Formula & Symmetry & Theory & Computed largest energy gap near the Fermi level [eV] & Computed HOMO-LUMO gap [eV] \\
\hline
triclinic Mg$_{4}$Al$_{8}$Ti$_{4}$SO$_{23}$ & P1 & HSE06 & 3.951 & 3.951 \\